Simulation summary

crystal; symmetry; method; result
tetragonal Cr₂Sc₂Ge₂C; I4/mmm; r2SCAN meta-GGA; maximum ρλ over the transport axes 37.7 ×10⁻¹⁶ Ω m²
Ca2Y3S6; C2/m; r2SCAN meta-GGA; maximum ρλ over the transport axes 40.5 ×10⁻¹⁶ Ω m²
monoclinic Fe₅Te₄; C2/m; r2SCAN meta-GGA; maximum ρλ over the transport axes 51.4 ×10⁻¹⁶ Ω m²
tetragonal AlFe₅Hf₄; P4/mmm; r2SCAN meta-GGA; "maximum ρλ over the transport axes 107 ×10⁻¹⁶ Ω m²; degree of spin polarization of the current 11 %"
naldrettite (Pd₂Sb); -; r2SCAN meta-GGA; maximum ρλ over the transport axes 30.1 ×10⁻¹⁶ Ω m²
rhombohedral Rh₃La₂As; R-3m; r2SCAN meta-GGA; maximum ρλ over the transport axes 19.3 ×10⁻¹⁶ Ω m²
orthorhombic ZnCu₁₄Ge; Amm2; r2SCAN meta-GGA; maximum ρλ over the transport axes 10.6 ×10⁻¹⁶ Ω m²
tetragonal AlNiCu₂; P4/mmm; r2SCAN meta-GGA; maximum ρλ over the transport axes 8.73 ×10⁻¹⁶ Ω m²
CaNiAs2; Cmcm; r2SCAN meta-GGA; maximum ρλ over the transport axes 40.2 ×10⁻¹⁶ Ω m²
Ti2CrGa; P4/mmm; r2SCAN meta-GGA; maximum ρλ over the transport axes 169 ×10⁻¹⁶ Ω m²
orthorhombic Ca₃Sr₄; Immm; r2SCAN meta-GGA; maximum ρλ over the transport axes 82.1 ×10⁻¹⁶ Ω m²
orthorhombic AlGaMg; Pnma; r2SCAN meta-GGA; maximum ρλ over the transport axes 24.2 ×10⁻¹⁶ Ω m²
tetragonal SnSrN; P4/nmm; r2SCAN meta-GGA; maximum ρλ over the transport axes 175 ×10⁻¹⁶ Ω m²
orthorhombic Sn₅Nb; Pmma; r2SCAN meta-GGA; maximum ρλ over the transport axes 29.5 ×10⁻¹⁶ Ω m²
monoclinic Al₇Ni₄La₃; C2/m; r2SCAN meta-GGA; maximum ρλ over the transport axes 40.3 ×10⁻¹⁶ Ω m²
hexagonal CuZr₃Hf₃Sb₂; P-62m; r2SCAN meta-GGA; maximum ρλ over the transport axes 41.6 ×10⁻¹⁶ Ω m²
YMgNi2Ga2; P-3m1; r2SCAN meta-GGA; maximum ρλ over the transport axes 16.7 ×10⁻¹⁶ Ω m²
Hf5Rh6Pd; Immm; r2SCAN meta-GGA; maximum ρλ over the transport axes 25.9 ×10⁻¹⁶ Ω m²
trigonal Y₂LaTe₃; P-3m1; r²SCAN+rVV10; maximum ρλ over the transport axes 15.0 ×10⁻¹⁶ Ω m²
monoclinic AuLa₆Te₅; C2/m; r²SCAN+rVV10; maximum ρλ over the transport axes 47.6 ×10⁻¹⁶ Ω m²
Fe2Al13; P-1; r2SCAN meta-GGA; maximum ρλ over the transport axes 26.7 ×10⁻¹⁶ Ω m²
Sc2RhAg; P4/mmm; r2SCAN meta-GGA; maximum ρλ over the transport axes 10.3 ×10⁻¹⁶ Ω m²
tetragonal Pt₆RhMg; P4/mmm; r2SCAN meta-GGA; "maximum ρλ over the transport axes 7.59 ×10⁻¹⁶ Ω m²; degree of spin polarization of the current 12 %"
tetragonal In₂RhNi₂Sc₅; P4/mbm; r2SCAN meta-GGA; maximum ρλ over the transport axes 24.3 ×10⁻¹⁶ Ω m²